crystal & space group & system & method & work function [eV] \\
\hline
Hf5TiC6 & No. 164 & (01-14) surface & r²SCAN & 4.19 \\